formula, space group, system, method, remark, result
cubic beryllium selenide (BeSe), No. 216, "mode I cleavage on (100), split across an interplanar gap of 1.29 Å, exposing selenium on one face and beryllium on the opposite face", r2SCAN, may depend on the slab's thickness, "largest atomic magnetic moment (rigidly separated, far apart) 0.25 μB"
Ta2Si, I4/mcm, "free-standing 0.65 nm diameter [110] nanowire, 18 atoms per repeat, as Ta12Si6", r2SCAN, "magnetic here, unlike the bulk, perhaps spuriously", largest atomic magnetic moment 0.24 μB; lowest atomic magnetic moment (negative if opposed to the largest) -0.24 μB; net sum of the atomic magnetic moments (per 18-atom cell) 0.00 μB
MoP, P-6m2, "free-standing 0.65 nm thick (11-20) film, 4 atomic layers, with 5.6 Cl atoms/nm² adsorbed in an ordered layer on the top face", PBEsol on rescaled r²SCAN geometries, functionals differ widely on its moments, largest atomic magnetic moment 0.00 μB
cubic cobalt disilicide (CoSi₂), No. 225, "unsupported (100) film with a thickness of 1.24 nm, made, 9-atomic-layer slab, Si termination on both surfaces, ordered O overlayer adsorbed on the upper one at a coverage of 7.1 atoms/nm²", r2SCAN, "magnetic here, unlike the bulk, perhaps spuriously", largest atomic magnetic moment 0.33 μB; lowest atomic magnetic moment (negative if opposed to the largest) -0.02 μB; net sum of the atomic magnetic moments (per 15-atom cell) 0.55 μB
hexagonal titanium (Ti), No. 194, "unsupported (101̄1) film with a thickness of 2.9 nm, made, 26 atomic layers thick, outermost Ti layer on each side 0.37 Å from the subsurface layer before relaxation", r2SCAN, "magnetic here, unlike the bulk, perhaps spuriously; functionals differ widely on its moments", largest atomic magnetic moment 1.12 μB; lowest atomic magnetic moment (negative if opposed to the largest) -0.14 μB; net sum of the atomic magnetic moments (per 26-atom cell) 3.10 μB
cubic triniobium aluminide (Nb₃Al), No. 223, "free-standing wire, 0.77 nm across and running along [111],, 24 atoms per unit cell, composition Al₆Nb₁₈", RPBE on rescaled r²SCAN geometries, functionals differ widely on its moments, largest atomic magnetic moment 0.13 μB; lowest atomic magnetic moment (negative if opposed to the largest) -0.02 μB; net sum of the atomic magnetic moments (per 24-atom cell) 1.05 μB
OsAl, Pm-3m, "free-standing 0.8 nm diameter [110] nanowire, 16 atoms per repeat, as Al8Os8", RPBE on rescaled r²SCAN geometries, "partly reconstructed from the ideal cut; functionals differ widely on its moments; its moments gain little, and may vanish with more k-points", largest atomic magnetic moment 0.13 μB; lowest atomic magnetic moment (negative if opposed to the largest) -0.02 μB; net sum of the atomic magnetic moments (per 16-atom cell) 0.44 μB
cubic molybdenum (Mo), No. 229, "(100) cleavage through a layer of substitutional Cd on Mo sites, 2.52 Cd atoms/nm² (1 per 4 primitive surface cells), charge-neutral supercell, cleaved between atomic layers 1.58 Å apart", r2SCAN, r2SCAN probably overstates the clean faces' magnetism, "largest atomic magnetic moment (at a rigid opening of 2.2 Å) 0.98 μB; largest atomic magnetic moment (rigidly separated, far apart) 1.06 μB"
hexagonal cobalt (Co), No. 194, "unsupported (0001) film with a thickness of 1.19 nm, made, slab of 6 atomic layers, ordered Cl adlayer (9.6 atoms/nm²) on the top surface", RPBE on rescaled PBEsol geometries, -, largest atomic magnetic moment 1.76 μB; lowest atomic magnetic moment (negative if opposed to the largest) 0.06 μB; net sum of the atomic magnetic moments (per 13-atom cell) 20.35 μB
tetragonal ditungsten nitride (W₂N), No. 141, "free-standing wire, 0.55 nm across and running along [110],, 12 atoms per unit cell, composition W₈N₄", RPBE on rescaled r²SCAN geometries, "partly reconstructed from the ideal cut; functionals differ widely on its moments; its moments gain little, and may vanish with more k-points", largest atomic magnetic moment 0.12 μB; lowest atomic magnetic moment (negative if opposed to the largest) -0.04 μB; net sum of the atomic magnetic moments (per 12-atom cell) 0.07 μB
cubic nickel (Ni), No. 225, "unsupported (111) film with a thickness of 2.2 nm, made, number of atomic layers N = 11", r²SCAN on rescaled PBEsol geometries, -, largest atomic magnetic moment 0.80 μB; lowest atomic magnetic moment (negative if opposed to the largest) 0.72 μB; net sum of the atomic magnetic moments (per 11-atom cell) 8.32 μB
TaN, P-6m2, "free-standing 0.72 nm thick (0001) film, 5 atomic layers, both faces Ta-terminated, with 6.7 H atoms/nm² adsorbed in an ordered layer on the top face", PBEsol on rescaled r²SCAN geometries, functionals differ widely on its moments, largest atomic magnetic moment 0.00 μB
cubic nickel monoaluminide (NiAl), No. 221, "unsupported (100) film with a thickness of 0.72 nm, made, 5 atomic layers, symmetric Al termination", r2SCAN, "magnetic here, unlike the bulk, perhaps spuriously; another spin state competes", largest atomic magnetic moment 0.04 μB; lowest atomic magnetic moment (negative if opposed to the largest) 0.00 μB; net sum of the atomic magnetic moments (per 5-atom cell) 0.14 μB
orthorhombic dinickel silicide (Ni₂Si), No. 62, "free-standing wire, 1.05 nm across and running along [010],, 30 atoms per unit cell, composition Ni₂₀Si₁₀", RPBE on rescaled r²SCAN geometries, "functionals differ widely on its moments; its moments gain little, and may vanish with more k-points", largest atomic magnetic moment 0.00 μB
cubic trimolybdenum silicide (Mo₃Si), No. 223, "free-standing wire, 0.64 nm across and running along [110],, 15 atoms per unit cell, composition Mo₁₁Si₄", PBEsol on rescaled r²SCAN geometries, "functionals differ widely on its moments; its moments gain little, and may vanish with more k-points", largest atomic magnetic moment 0.00 μB